| Compound | System | Functional | Remark | Passivation reaction energy (negative if exothermic) exchanging atoms with α-rhombohedral B and Ge (Fermi level at mid-gap of Ge) [eV] |
|---|---|---|---|---|
| undercoordinated Ge site (one dangling bond, three bonds to Ge) occupied by B instead of Ge near the interface between a film of Al2O3 and its Ge(001) substrate | 0.5 Å inside the Ge from interface 2, where its bottom (001) surface meets Al2O3 | HISS | one site in one model; not checked against measurements | 1.09 |